Computed values

TM predicts that Sn4Te4SSe3 (Cm) (remark: doubtful: it includes the strain energy of another functional's geometry) has a formation energy from the elements of -0.2 eV/atom. WC gives TaAu (P4/mmm) (on the lattice of TaPt) an electronic DOS in a window of about ±0.2 eV centered on the Fermi energy of 0.703 states/eV per atom and an average Fermi velocity of 6.194 10⁵ m/s. MACE-MPA-0 (machine-learned potential) gives Ca₂CdO₃ (Immm) a volume of 14 A^3/atom. DFT-PBEsol predicts that Pt2Mo-type Ni₂V (-1.6% biaxial strain in the (001) plane) has an electronic DOS in a window of about ±0.2 eV centered on the Fermi energy of 0.799 states/eV per atom, an average Fermi velocity of 3.649 10⁵ m/s, a strain-induced change in total energy of 8.190 meV/atom and an average in-plane stress (tensile positive) of -7.760 GPa. Hartree-Fock predicts that As₂LuO₈Sc (I-4m2) (+4.5% shear strain between [001] and [100]) has a calculated band gap E_g of 15.4 eV. DFT-r2SCAN predicts that Be₃Cd₃Se₂Te₄ (P3m1) has a volume of 27 A^3/atom. SevenNet-l3i5 (machine-learned potential) predicts that SbTiZr₂ (P4/mmm) has an incompressibility of 111 GPa. DFT (LDA) gives O₃SnZn (C2/m) (remark: doubtful) a m_h* (harmonic average over directions) of 2.788 m_0.